Calculated properties

Calculations on InMe3 adsorbed on bare Si0.5Ge0.5(100), with buckled dimers (p(2×2)) (coverage 0.82 per nm², reacted: split into InCH3 (on Ge and Si), CH3 (on Ge) and CH3 (on Si), 2 In-C bonds opened) with r2SCAN+rVV10 (remark: one random arrangement of the alloy) yield a shortest bond from adsorbate In to surface Ge of 2.70 Å, a shortest bond from adsorbate In to surface Si of 2.63 Å, a shortest bond from adsorbate C to surface Ge of 1.97 Å and a shortest bond from adsorbate C to surface Si of 1.89 Å.